Simulation summary

one H2S molecule on a suspended pristine bilayer of hexagonal SiO2
functional: HSE06-D3(BJ) on r2SCAN+rVV10 geometries
remark: r2SCAN+rVV10 missed its lab check on the few such cases measured; partly strain, at r2SCAN+rVV10's lattice constant
ΔE (free gas → permeation TS): 2.02 eV
permeation barrier from the physisorbed state: 2.23 eV
maximum energy along the penetration path relative to the in-pore well: 1.64 eV

am-InGaZnO4, O atom (bonded to 1 In, 1 Ga and 1 Zn; to 1 In, 1 Ga and 2 Zn without the defect; 1.86 Å from the defect) at interstitial H (charge -1; as a hydroxyl; nearest metals Ga at 2.2 Å, Zn at 2.4 Å, Ga at 2.4 Å, In at 2.9 Å and Ga at 3.0 Å)
functional: DFT-r2SCAN
remark: such values missed their lab check; a learned potential made the glass; metals trap two of the electrons, and in HSE06 such forms are almost never as stable as charge +1; includes a lasting rearrangement of the glass
C_Q(¹⁷O): 4.44 MHz
quadrupole asymmetry parameter η: 0.71

amorphous Si3N4 with 4.3 NH2 and 4.3 NH per nm², reaction Mo(C6H6)2 → Mo(C6H6)* + C6H6, 1.16 nm² cell, gas at 10 Pa
functional: transition-state theory on optB88-vdW//r2SCAN+rVV10
remark: not checked against measurements; its edge-sharing tetrahedra may be unusually reactive; one patch of a glass that a learned potential made; the slab has a lower form
Arrhenius activation energy of the gaseous product's desorption step, 250 °C: 0.50 eV
log10 k in s⁻¹ for the product desorption step at 250 °C: 10.4

reaction Ti(CH3CH(CH3)O)4(g) + 3/2 [AlI3]2(g) + 5/2 H2(g) → Al3Ti(s) + 4 CH3C(CH3)O(g) + 9 HI(g)
functional: RPBE//rev-vdW-DF2
remark: this method missed its lab check, putting depositions too far uphill
electronic reaction energy ΔEr: 13.38 eV
ΔG_rxn (200 °C, each gas at 1 bar): 6.51 eV
ΔG_rxn (300 °C, each gas at 1 bar): 5.28 eV
ΔG_rxn (400 °C, each gas at 1 bar): 4.07 eV

Ru in place of one Si atom 0.5 Å below the Si-terminated tetragonal WSi2(112) surface
functional: BEEF-vdW on rescaled rev-vdW-DF2 geometries
remark: the same calculation in rev-vdW-DF2 missed its lab check on pure metals
energy to replace one silicon atom with ruthenium using the elemental solids as reservoirs: 0.41 eV
E_seg (vs. equivalent site 4.4 Å deep, negative when this site is preferred): -1.98 eV

tetragonal Ta2Si (I4/mcm), antisite silicon on the tantalum sublattice (Si_{Ta})
functional: r2SCAN + dilute-defect thermodynamics
remark: not checked against measurements
effective formation energy at 300 °C in the stoichiometric crystal: 2.72 eV
apparent defect formation energy at 300 °C, 0.2 at.% excess Si: 0.00 eV
apparent defect formation energy at 300 °C, 0.2 at.% excess Ta: 6.36 eV

face-centered cubic Rh, niobium at a substitutional site (Nb_{Rh})
functional: DFT-PBEsol
remark: this method missed its lab check
relaxation volume: 3.4 Å3
biaxial strain coefficient of the formation energy, (111) plane, tensile strain positive: -91 meV/%
strain derivative of the defect formation energy under uniaxial tension along [100]: -24 meV/%

orthorhombic LuB2C (Pbam), r2SCAN cell and atomic positions, with b > a > c
functional: DFT-PBEsol
⟨vF⟩: 6.02 ×10⁵ m/s

H-passivated Si(111) surface with one H per top-layer Si, ordered monolayer of the alkyne C10H18 (Si-H* + R-C≡CH → Si-CH=CHR*, R = octyl), 5.21 molecules per square nanometre, with 2 in the computational cell
functional: r2SCAN+rVV10 on rev-vdW-DF2 geometries
remark: not checked against measurements
reaction energy per molecule relative to the uncoated surface and gas-phase molecules (negative = favorable): -2.39 eV

Ru(0001) with a quarter monolayer of atomic oxygen adsorbed at hcp hollows in a (2×2) arrangement, O atom (bonded to C, and to Ru of the surface) of intact adsorbed benzaldehyde, surface coverage 0.99 nm⁻²
functional: r2SCAN ΔSCF on r2SCAN+rVV10 geometries
remark: its lab check passed, but had no case like this; a bond of the surface opens
O 1s binding energy (referenced to the Fermi level, calibrated to one measured line): 530.32 eV

bare Mo(110), reaction Ru(EtCp)2 → C14H17Ru* + H* (by C-H scission; Ru(EtCp)2 = bis(ethylcyclopentadienyl)ruthenium) at a full inhibitor layer of butylphosphonic acid (bound by BuPO3H2 → PC4H10O3* + ½ H2; 5.9 per nm²), less one molecule per cell,, 1.54 nm² cell, gas at 10 Pa
functional: transition-state theory on rev-vdW-DF2//r2SCAN+rVV10
remark: not checked against measurements; a structure isn't fully relaxed; from a constrained structure, not a true saddle; the reference layer relaxed to a lower form; with estimated vibrations
Ea(from adsorbed state, 250 °C) in the Arrhenius rate law: 4.25 eV
base-10 logarithm of the unimolecular rate constant from the adsorbed state in s⁻¹ at 250 °C: -28.1
log10 of the reactive uptake coefficient at 250 °C: -41.9

(-113) twin boundary in monoclinic HfO2
functional: DFT-PBEsol
remark: from thin grains and few k-points, so it can be tenths of an eV off; may depend on the cell's size
position of the highest occupied level relative to the bulk valence band edge: 0.21 eV
lowest unoccupied level relative to the bulk CBM: 0.18 eV

HBr adsorbed on hydroxylated m-ZrO2(-111), 4.5 bridging OH nm⁻², molecular adsorbate, areal density 0.75 nm⁻²
functional: HSE06-D3//r2SCAN+rVV10
remark: not checked against measurements; at best metastable, as a reacted form is lower in r2SCAN+rVV10
adsorption energy, defined as E(adsorbate/surface) − E(surface) − E(free adsorbate): -0.49 eV

thermal ABC-type ALD of CoAl (A = Co2(CO)8, B = Al(CH3)3, C = H2) on Al/Co-terminated CoAl(110), doses: 10 Pa for 2 s then 100 Pa for 10 s then 100 Pa for 10 s, with 5 s purges
functional: a mean-field microkinetic model on rev-vdW-DF2 (worse than guessing on published processes)
remark: this model missed its lab check; growth from the precursor alone may be false; the model has no sink for the precursor's carbon, so any that stays limits growth; by-products leave only because the model's crowding weakens their binding; unlimited, CVD-like growth from an endless supply of gas, off the film's composition, with solid C favoured
net Al gain per ALD cycle at a substrate temperature of 400 °C: 7.1 atoms/nm²
net Co gain per ALD cycle at a substrate temperature of 400 °C: 160000 atoms/nm²

substitutional Cl at the O site in a-InGaZnO with In:Ga:Zn = 1:3:2, charge -1, as a chloride ion, with two electrons trapped near it, with Cl bonded to Ga at 2.22 Å, Zn at 2.69 Å
functional: DFT-r2SCAN
remark: a learned potential made the glass
highest local vibrational mode frequency of the defect (harmonic, frozen host): 296 cm-1
q_Bader of that Cl: -0.66 e

cubic In2O3, indium-site calcium (Ca_{In}), charge 0, spin 1/2, on the In site with 6 O at a mean 2.18 Å, about C1 symmetry, nucleus: In with 6 O at 2.13 to 2.20 Å, 2.16 Å from the atom with the most spin
functional: DD-PBE0 on HSE06 geometries
remark: a lower, rearranged state exists
NQCC of ¹¹⁵In: -82.9 MHz
net spin within the atom's Voronoi cell: -0.009 electrons